Q: What does HSE06 at r2SCAN's lattice give for Si on Hf's site next to interstitial H in HfO2 [Pca21] (charge +1, C1 symmetry)?
A: The d(H–O) at the defect is 0.974 Å, the H···A distance (A = nearest acceptor faced by the defect H, here O) is 1.831 Å and the average Si–O bond length over 5 bonds to the defect Si is 1.817 Å.